r2SCAN+rVV10 run on Hg3K2MoNa2S8 [P2, monoclinic] finished: energy of formation = -0.8 eV/atom
DFT-PBEsol run on HfPdZr [P4/nmm, tetragonal] finished: energy of formation = -0.5 eV/atom
DFT (r2SCAN) run on Al23GdGe5O48Ti [P1, triclinic] finished: energy of formation = -3.0 eV/atom
DFT (r2SCAN) run on FePt8 [I4/mmm, tetragonal] finished: energy of formation = -0.2 eV/atom
r2SCAN+rVV10 run on SSiTe [P21/c, monoclinic] finished: energy of formation = -0.4 eV/atom
DFT (r2SCAN) run on Ba2PdGe3 [P6/mmm] finished: energy of formation = -0.7 eV/atom
r2SCAN+rVV10 run on O5SbV [P21/m, monoclinic] finished: energy of formation = -1.9 eV/atom
DFT (r2SCAN) run on BeSnAs2 [Pna21] finished: energy of formation = -0.2 eV/atom